At the RPBE//rev-vdW-DF2 level, the bimolecular surface step from Al(CH3CH(CH2)CH3)3* + NiCl2* to Al(CH3CH(CH2)CH3)3Cl* + NiCl* on Ni2Al3(10-11) terminated by Al atoms (remark: this method puts whole depositions too far uphill) shows a reaction energy (each species adsorbed separately) of -0.35 eV.